## triplite-type Co2(PO4)F (space group C2/c), element: Co
r2SCAN+U+V results
mean U by linear response in r2SCAN: 6.99 eV
mean V to the ligands by linear response in r2SCAN: 1.05 eV